Simulation summary

In2O3 in the amorphous phase, O atom (bonded to 4 In; 3.30 Å from the defect) at interstitial H (charge -1; as H on metal; nearest metals In at 1.9 Å, In at 2.0 Å, In at 2.8 Å, In at 2.8 Å and In at 3.1 Å) / r²SCAN (remark: not checked against measurements; a learned potential made the glass; usually not the lowest form at this charge; includes a lasting rearrangement of the glass; without the cell's charged background, about 0.2 eV higher per unit of positive charge; with the core hole its sign may differ) / O 1s XPS binding energy shift (initial-state approximation) referenced to the mean of all O sites in the defect-free film: 0.40 eV / ΔEB(O 1s, initial state) with respect to the same site in the defect-free cell: -0.17 eV
gas-phase dissociative electron attachment e⁻ + ZnHMe → ZnH + CH3⁻ / CCSD(T)//ωB97X-D3(BJ) (remark: not checked against measurements) / thermodynamic energy threshold E_thr at 0 K: 3.18 eV
hydroxylated (0001) surface of α-Al2O3 at a bridging OH coverage of 15.3 nm⁻², band of the O-H stretch of OH bonded to Hf (one mode per cell) at the reacting site after the step O-HfCl3* + H2O → O-HfCl2(OH)* + HCl (earlier: HfCl4 binds at O-H and loses Cl as HCl), cell area 1.4 nm² / rev-vdW-DF2 (remark: the product may have lower forms) / average length of the stretching bonds: 0.970 Å
Si-I, complex of interstitial Fe and a substitutional B dopant, charge 0, C3v symmetry, local vibrational mode: the highest of 2 found about its light atoms / r²SCAN (remark: further local modes may be missing) / isotopic shift Δν in the harmonic approximation (¹⁰B relative to ¹¹B at the B atom of the defect): 26.9 cm^-1 / change in harmonic wavenumber when one silicon-28 atom 2.08 Å from the defect's boron is replaced by silicon-30: -2.3 cm^-1
Si0.5Ge0.5(100), with OH on each dimer's Si and H on its Ge, on alternate sides of the row, surface Si atom (bonded to O and 2 Ge, and to O of the adsorbate; 0.9 Å below the adsorbate-free surface's top heavy atom) beside reacted O2 (inserted into a surface Si-Si bond), coverage 0.82 per nm² / r²SCAN+rVV10 (remark: one random arrangement of the alloy; other products may be lower) / r(Si-O): 1.65 Å / Si-Ge bond length (min): 2.41 Å / longest Si–Ge bond length: 2.42 Å / d(Si–O_ads): 1.68 Å
Si (Fd-3m) with As on 3.12% of the Si sites (1.5×10²¹ cm⁻³), periodic array of neutral dopants, at the undoped r2SCAN lattice, no spin-orbit coupling / LAK on r²SCAN geometries (remark: not checked against measurements) / EF relative to the CB edge (undoped host, equal number of excess electrons, jellium countercharge): 0.341 eV
a 2-atom Pt cluster on bare β-Mo2N(001), lowest form found, unreacted with the surface / r²SCAN+rVV10 (remark: this method missed its lab check; rests on an intact structure that is metastable against reacting with the surface; the slab's magnetism may be an artefact; the flat form may be barely stable, or a saddle) / cluster binding energy per atom vs. separated adatoms on the surface (positive = bound): -0.74 eV / adatom detachment energy (one atom, final state an isolated adatom): -1.48 eV / formation energy per atom with respect to bulk metal: 0.72 eV / mean adsorption energy per atom relative to free atoms (positive = exothermic): 5.39 eV
bare (110) face of molybdenum, reaction HfCl4 → HfCl3* + Cl* at a full inhibitor layer of butylphosphonic acid (bound by BuPO3H2 → PC4H10O3* + ½ H2; 5.9 per nm²), less one molecule per cell,, 1.54 nm² supercell / r²SCAN+rVV10 (remark: not checked against measurements; the reference layer relaxed to a lower form) / energy of the adsorbed products relative to the separated reactants: 1.09 eV
a-InGaZnO4 model prepared by cooling at 270 K/ps, O atom (of a hydroxyl; neighbours Ga at 1.89 Å (which has 4 O), Zn at 2.00 Å (4 O), In at 2.48 Å (6 O); H at 1.017 Å; 1.02 Å from the defect) at interstitial H (charge +1; as a hydroxyl; nearest metals Zn at 2.4 Å, In at 2.6 Å, Ga at 2.6 Å, In at 2.8 Å and In at 2.9 Å) / HSE06 ΔSCF on r²SCAN geometries (remark: a learned potential made the glass; without the cell's charged background, about 0.2 eV higher per unit of positive charge) / O 1s binding energy relative to the average for oxygen in the defect-free film: 1.34 eV
beta-Si3N4, complex of substitutional P on the Si site and substitutional C on the N site, charge -1, spin 1/2, on the N site with 3 Si at a mean 1.74 Å, about Cs symmetry, nucleus: N with 1 P at 1.73 Å and 2 Si at 1.73 to 1.75 Å, 1.73 Å from the atom with the most spin / DD-PBE0 on HSE06 geometries (remark: this charge is never the stable one) / ¹⁴N isotropic hyperfine coupling constant: 10.3 MHz / ¹⁴N dipolar HFCC A_dip (A∥ = A_iso + 2A_dip): 0.71 MHz / quadrupolar coupling constant CQ for nitrogen-14: -2.84 MHz / net unpaired spin inside the atomic Voronoi polyhedron: 0.020 electrons
HCN* dissociation to CH* + N* on C/Ir(111) with 3.9 C atoms/nm², surface cell area 1.03 nm² / rev-vdW-DF2 (remark: not checked against measurements; the search may have missed a lower arrangement of the layer) / ΔE of reaction with adsorbates at infinite separation: -0.24 eV
bimolecular gas-phase exchange MoCl4 + SiH(CH3)3 → MoHCl3 + SiCl(CH3)3 / r²SCAN-D4//ωB97X-D3(BJ) (remark: not checked against measurements) / enthalpy change of the reaction at 298 K: -2.5 kJ/mol
tetragonal P42/nmc HfO2 with Nb substituting 6.25% of the cation sites and N substituting 3.12% of the anion sites, unstressed, disorder represented by a single Hf30Nb2O62N2 quasirandom cell / DFT-LDA (remark: the same calculation in r2SCAN+rVV10 missed its lab check) / energy above the polar orthorhombic phase (Pca2_1): 62.1 meV per formula unit
gas-phase reaction SnH3Et → SnH2 + C2H6 / transition-state theory on r²SCAN-D4//PBE0-D3(BJ) (remark: not checked against measurements) / log10 of the high-pressure-limit unimolecular rate constant k∞ in s⁻¹ at 200 °C: -8.6 / log10 of the high-pressure-limit unimolecular rate constant k∞ in s⁻¹ at 300 °C: -4.7 / log10 of the high-pressure-limit unimolecular rate constant k∞ in s⁻¹ at 400 °C: -2.0
reaction Ru(tmm)(CO)3* + O* → Ru(tmm)(CO)2* + CO2* on Ru(0001) precovered with 5.0 O per nm², 1.59 nm² cell, tmm: trimethylenemethane / RPBE//rev-vdW-DF2 / Ea relative to separately adsorbed reactants: 1.33 eV
gaseous NI / PBE0-D3(BJ) / N-L bond length (L bound through I): 1.953 Å / intrinsic atomic orbital charge on the central N: -0.39 e / QTAIM charge on the central N: -0.42 e
Pca2_1 HfO2 (001) slab in vacuum (8 cation layers), polar direction c, 26 Å² surface cell with 1 H⁺ attached to the negative face and 1 OH⁻ to the positive face / r²SCAN+rVV10 (remark: not checked against measurements) / cation interlayer distance d_1,2, counted from the positive polar face: 2.418 Å / cation interlayer distance d_2,3, counted from the positive polar face: 2.502 Å / cation interlayer distance d_3,4, counted from the positive polar face: 2.505 Å / cation interlayer distance d_4,5, counted from the positive polar face: 2.513 Å / cation interlayer distance d_5,6, counted from the positive polar face: 2.512 Å / cation interlayer distance d_6,7, counted from the positive polar face: 2.529 Å
gas-phase reaction AlH3(PMe3) → AlH3 + PMe3 / a collision-limit estimate on r²SCAN-D4//PBE0-D3(BJ) (remark: not checked against measurements) / log10 of an upper bound on the high-pressure rate constant in s⁻¹ at 200 °C: 3.6 / log10 of an upper bound on the high-pressure rate constant in s⁻¹ at 300 °C: 5.9 / log10 of an upper bound on the high-pressure rate constant in s⁻¹ at 400 °C: 7.5
amorphous SiO2 with 4.1 OH per nm², carrying the product of O-H* + Mo(PhEt)2 → O-Mo(PhEt)(PhEt·H)*, reaction Mo(PhEt)(PhEt·H)* + H2 → Mo(PhEt·H)(H2)* + PhEt (with the co-reactant's H-H bond parted), 1.45 nm² supercell / optB88-vdW//r²SCAN+rVV10 (remark: not checked against measurements; a lower path may exist; one patch of a glass that a learned potential made; the precursor's own reaction is doubtful; the slab has a lower form) / activation energy from the adsorbed state: 1.06 eV / transition-state energy referenced to the reactants at infinite separation: 0.96 eV
gas-phase reaction MoO2Br2 + cyclo[NHSiH2NHSiH2] → MoO2(NHSiH2NHSiH2Br)Br, second reactant: a molecular model of a silazane ring of two Si; surface modeled: silicon nitride / ωB97M-V//ωB97X-D3(BJ) / quantum tunnelling correction factor at 100 °C from the Eckart model for the highest transition state: 1 / quantum tunnelling correction factor at 200 °C from the Eckart model for the highest transition state: 1 / quantum tunnelling correction factor at 300 °C from the Eckart model for the highest transition state: 1 / quantum tunnelling correction factor at 400 °C from the Eckart model for the highest transition state: 1
4H-SiC, complex of a Si monovacancy and substitutional Ti on the Si site, 4H polytype, charge -3, spin 1/2, on the hexagonal site of Si and the quasi-cubic site of Si, about C1 symmetry, nucleus: Ti with 4 C at 1.85 to 2.19 Å, part of the defect, 4.32 Å from the atom with the most spin / DD-PBE0 on HSE06 geometries (remark: not checked against measurements) / e²qQ/h of ⁴⁷Ti: -48.9 MHz
a-InGaZnO (In:Ga:Zn = 3:1:2), H atom (neighbours Zn at 1.72 Å (which has 4 O), Zn at 1.89 Å (5 O); nearest O at 2.04 and 2.38 Å) with the most spin in its sphere at interstitial H (charge 0; as H on metal; nearest metals Zn at 1.7 Å, Zn at 1.9 Å, Zn at 2.7 Å, In at 3.0 Å and Zn at 3.1 Å) / r²SCAN (remark: a learned potential made the glass; the structure isn't a minimum in HSE06; this form is never the stable one in HSE06) / ¹H a_iso: 833 MHz / weakest principal hyperfine coupling to the hydrogen-1 nucleus: 830 MHz / second-strongest principal hyperfine coupling to the hydrogen-1 nucleus: 831 MHz / principal value of A(¹H) with the largest magnitude: 837 MHz
the gas-phase dissociative electron attachment e⁻ + EtCHO → CH3CH2CO + H⁻, parent molecule: propanal / PBE0-D3(BJ)//ωB97X-D3(BJ) (remark: not checked against measurements) / thermodynamic energy threshold E_thr at 0 K: 3.08 eV
bond scission of adsorbed AlCl3 that gives AlCl2* and Cl* on tungsten (110) / RPBE//rev-vdW-DF2 (remark: it probably has a faster way to split) / barrier height from the adsorbed reactant to the transition state: 0.16 eV / Ea,app (from the gas-phase reactant): -1.26 eV